Calculated properties

B2 LuAu in Pm-3m
functional: phonons alone in r2SCAN, at 300 K
mean free path of electrons at 300 K in r2SCAN: 6.3 nm

Li2CuSn in F-43m, No. 216
functional: phonons alone in r2SCAN, at 300 K
mean free path of electrons at 300 K in r2SCAN: 15.7 nm

LiOs2Be7Si2 in R3m
functional: phonons alone in r2SCAN, at 300 K
mean free path of electrons at 300 K in r2SCAN: 3.9 nm

LiMgInSn in P4mm, No. 99
functional: phonons alone in r2SCAN, at 300 K
mean free path of electrons at 300 K in r2SCAN: 13.2 nm